DFT results

crystal; case; theory; donor ionization energy (+1/0) [eV]
ZB gallium monoarsenide; interstitial K atom; HSE; 0.00